Computed values

At the PBEsol ΔSCF on r2SCAN+rVV10 geometries level, a surface Hf atom (bonded to 6 O, and to C of the adsorbate; 1.9 Å below the adsorbate-free surface's top heavy atom) beside intact adsorbed GaEt3 on hydroxylated monoclinic HfO2(-111), with 2.3 terminal OH and 2.3 bridging OH per nm² (coverage 0.76 per nm²) (remark: its lab check passed, but had no case like this; less sure for a transition metal in a compound) shows a ΔEB(Hf 4f7/2) relative to the substrate line of 0.12 eV. At the r2SCAN ΔSCF on r2SCAN+rVV10 geometries level, a Hf atom (in C7H11HfN; bonded to N and 5 C, and to 2 O of the surface) of the adsorbed product of the step O-H* + O-Hf(C5H5)(NMe2)2* → (O)2Hf(C5H5)(NMe2)* + HNMe2 (earlier: HfCp(NMe2)3 binds at O-H and loses NMe2 as HNMe2) on amorphous SiO2 with 4.1 OH groups/nm² (coverage 0.69 × 10¹⁴ cm⁻²) (remark: not checked against measurements; one small patch, and a learned potential made the glass; the surface is metastable, as it has a lower form; the product may have lower forms; less sure for a transition metal in a compound) shows a ΔEB(Hf 4f7/2) vs. gas-phase CpHf[N(CH3)2]3 (Hf bonded to 3 N and 5 C) of 1.98 eV, an initial-state part of the Hf 4f7/2 shift (relative to Hf bonded to 3 N and 5 C in gaseous HfCp(NMe2)3) of 2.28 eV and a final-state (screening) part of the Hf 4f7/2 shift (relative to Hf bonded to 3 N and 5 C in gaseous HfCp(NMe2)3) of -0.30 eV.